Calculated properties

Lu<sub>8</sub>Si<sub>4</sub>O<sub>21</sub> in P1 / DFT (r2SCAN) / bulk modulus 120 GPa
KLaO in P4/nmm / DFT (r2SCAN) / bulk modulus 13 GPa
TaY<sub>3</sub>O<sub>7</sub> in Cmcm / DFT (r2SCAN) / bulk modulus 173 GPa
Al<sub>2</sub>C in R-3m / DFT (r2SCAN) / bulk modulus 130 GPa
luzonite Ga3AlAs4 in P-43m / r2SCAN+rVV10 / bulk modulus 76 GPa
Ir<sub>2</sub>Sc<sub>2</sub>O<sub>7</sub> in Fd-3m / DFT (r2SCAN) / bulk modulus 228 GPa
WCrO<sub>6</sub> in P2<sub>1</sub>/c / r2SCAN+rVV10 / bulk modulus 36 GPa
Ca2MgTe3 in P63/mcm / r2SCAN+rVV10 / bulk modulus 45 GPa
Hf<sub>15</sub>Bi<sub>6</sub>CsN<sub>12</sub> in P-31m / DFT (r2SCAN) / bulk modulus 75 GPa
ThTe2 in Pnma / DFT (r2SCAN) / bulk modulus 41 GPa
Ca4Ni3Sc(P2O7)4 in P1 / r2SCAN+U / bulk modulus 86 GPa
rutile TiO2 in P42/mnm / r2SCAN+rVV10 / bulk modulus 241 GPa; vs experiment: bulk modulus 216 GPa (rutile, 298 K)
Bi2MgSe4 in Imma / DFT (r2SCAN) / bulk modulus 45 GPa
Zn2P2S6 in P-1 / r2SCAN+rVV10 / bulk modulus 22 GPa
HfTi3N2 in Amm2 / DFT (r2SCAN) / bulk modulus 210 GPa
MoVO<sub>2</sub> in Pc / r2SCAN+U / bulk modulus 153 GPa
MoLu<sub>3</sub>La<sub>3</sub>Sb<sub>2</sub> in P-62m / DFT (r2SCAN) / bulk modulus 58 GPa
CdS2 in Pnnm / r2SCAN+rVV10 / bulk modulus 69 GPa
Heusler LiNi2Ge in Fm-3m / DFT (r2SCAN) / bulk modulus 148 GPa
In<sub>3</sub>Ni in Pnma / DFT (r2SCAN) / bulk modulus 77 GPa
Cu<sub>3</sub>Pt<sub>4</sub> in P6<sub>3</sub>/mmc / DFT (r2SCAN) / bulk modulus 225 GPa
Ga<sub>4</sub>NbZr in C2/m / DFT (r2SCAN) / bulk modulus 123 GPa
LaLi<sub>2</sub>SiN<sub>3</sub> in C2/m / DFT (r2SCAN) / bulk modulus 93 GPa
GaCsTe<sub>2</sub> in I-42d / r2SCAN+rVV10 / bulk modulus 22 GPa